Crystal  Symmetry  System  Theory  Average displacement of first-nearest-neighbor atoms away from the defect site [Å]  Maximum host-atom displacement Δr_max [Å]
Pd₃Au₄  Immm, No. 71  V_Pd⁰ defect (next to 9 Au and 3 Pd), 35-atom cell  r2SCAN  -0.035  0.055
YTi₂Rh₂  I4/mmm, No. 139  V_Y⁰ defect, 25-atom cell  r2SCAN  0.002  0.119